crystal & case & theory & remark & EB(In 3d5/2) − EB(substrate In 3d5/2) [eV] \\
\hline
bare amorphous InGaZnO4 & surface In atom (bonded to 4 O, and to F of the adsorbate; 1.2 Å below the adsorbate-free surface's top heavy atom) beside intact adsorbed SiF4, coverage 0.86 per nm² & PBEsol ΔSCF on r2SCAN+rVV10 geometries & its lab check passed, but had no case like this; one small patch, and a learned potential made the glass & 0.52 \\
OH-terminated bixbyite In2O3(111) with a bridging OH density of 3.4 nm⁻² & surface In atom (bonded to 5 O; 1.5 Å below the adsorbate-free surface's top heavy atom) beside the adsorbed product of the step OH* + aniline → NHPh* + H2O, coverage 0.56 × 10¹⁴ cm⁻² & PBEsol ΔSCF on r2SCAN+rVV10 geometries & the product may have lower forms & 0.25 \\